| compound | system | theory | remark | free-surface segregation energy from a substitutional site in bulk Al3Sc (negative if bound) (solute on the Al3Sc fracture surface) [eV] |
|---|---|---|---|---|
| Cu substituting for Al at the coincidence interface of Al3Sc(111) with Ta-terminated WC-type TaN(0001) | 0.87 nm² of interface per solute atom, surface cell ratio 1:4, relative rotation 0°, residual TaN strain -1.6% / -1.6% | DFT (r2SCAN) | not checked against measurements; an idealized interface, with no sites tried inside the TaN; the host has moments that may be an artifact; the conductor would break within itself first | 0.47 |